First-principles data

[DFT (r2SCAN)] RuZn2Al (space group Immm): interband ε2 (3 eV) = 11, interband ε2 (5 eV) = 14
[r2SCAN+U+rVV10] Rb2LiMnCl6 (space group P-3m1): site moments (Mn) = 3.95 μB, site moments (Cl) = -0.04 μB
[r2SCAN+rVV10] Sc2GeSe4 (space group Fd-3m): gap slope with pressure = -80.0 meV/GPa, calculated gap slope with log volume = 4.54 eV, calculated least direct gap slope with log volume = 3.79 eV, hydrostatic bulk modulus = 56.7 GPa
[DFT (r2SCAN)] LaMg2Au2Zn2 (space group R-3m): volume = 21 Å³/atom
[DFT (r2SCAN)] Ag2Au4Zn5 (space group P2/m): mean Bader basin volume (Ag) = 17.1 Å³, mean Bader basin volume (Au) = 20.6 Å³, mean Bader basin volume (Zn) = 12.9 Å³
[DFT (r2SCAN)] CuCmS2 (space group P21/c): distance to the next valence band of its spin = 0.00 eV
[DFT (r2SCAN)] Sc2Ni4P3 (space group P-62m): volume = 13 Å³/atom
[r2SCAN+rVV10] K2CuBr3 (space group Pnma): bulk over shear modulus = 1.94, longitudinal sound speed = 3.14 km/s, transverse sound speed = 1.73 km/s, mean sound speed = 1.93 km/s, Debye temperature = 188 K, minimum lattice thermal conductivity = 0.39 W/(m K)
[DFT (r2SCAN)] MgGeP (space group P-3m1): quadrupole coupling size (Ge) = 4.05 MHz, highest NQR line (Ge) = 0.674 MHz, field gradient Vzz (P) = 8.83 ×10²¹ V/m², field gradient's asymmetry (P) = 0.00
[DFT (r2SCAN)] TiCo4Al (space group F-43m): mean Bader basin volume (Ti) = 10.0 Å³, mean Bader basin volume (Co) = 13.5 Å³, mean Bader basin volume (Al) = 9.3 Å³
[DFT (r2SCAN)] La2RhZn5 (space group Cmcm): electrons per atom (filled shells, Zn 3d) = 10, band centre from the Fermi level (filled shells, Zn 3d) = -7.36 eV
[DFT (r2SCAN)] HfZrPd4Al2 (space group P-6m2): formation energy = -0.8 eV/atom